Formula  Symmetry  Case  Functional  Remark  Result
CuBe2BS4  I-42m  -  DD-RSH-CAM with spin-orbit coupling  -  calculated band gap Eg 3.9 eV
LiSrCuSiS4  Pc  (110) surface  r2SCAN  perhaps lowered by a distortion  γ_surf 0.4 J m-2